formula; space group; system; functional; remark; result; expt.
wurtzite beryllia; P6₃mc; +2.25% [0001]/[112̄0] shear strain; DFT-PBEsol; -; "frequency of the lowest Γ-point optical mode (negative values denote imaginary frequencies) 323.3 cm^-1; one-third of the trace of the high-frequency dielectric tensor 3.125"; unstrained BeO (P63mc): electronic permittivity 3 (optical dielectric constant)
Pb₃Na; P4/mmm; -; DFT-PBEsol; -; "mean density of states in a window of roughly ±0.4 eV centred on E_F 0.419 states/eV per atom; C44 13.75 GPa; highest Γ-point phonon frequency of the simulation cell 146.6 cm^-1; ν_VRH 0.396; longitudinal wave speed c_L in a polycrystal 2.306 km s⁻¹; polycrystalline transverse sound velocity 0.959 km s⁻¹"; -
LiSb₂; P2₁/m; in the unit cell of MgSb₂; PBE+D3; doubtful; mean density of states in a window of roughly ±0.2 eV centred on E_F 0.359 states/eV per atom; -
ordered ZnS₀.₈Se₀.₂; I4̄m2; -; DFT-r2SCAN; -; heat of formation -0.95 eV per atom; -
Sn₂Cu₃Ag₃; Pm; -1.5% uniaxial deformation along [010]; PET-OMAD-S (machine-learned potential); -; "ΔE vs. the undeformed cell 0.981 meV per atom; σ_uniaxial (tensile > 0) -1.352 GPa"; -
Ir2N; Fm-3m; -; DFT-PBEsol; -; "mean density of states in a window of roughly ±0.2 eV centred on E_F 0.636 states/eV per atom; mean magnitude of the group velocity on the Fermi surface 5.601 10⁵ m/s; directionally averaged bare plasma frequency 7.032 eV; directionally averaged resistivity–mean free path product 6.650 10⁻¹⁶ Ω m²"; -
ZrSeTe; P6₃mc; in the unit cell of MoSeTe; r2SCAN+D3(BJ); -; "mean nearest-neighbour (NN) spacing 2.700 Å; avg. NN distance at the Zr site (6 neighbors) 2.750 Å"; -
SrPbCrNbO6; F-43m; -; DFT-HSE06; -; calculated E_gap 3.21 eV; -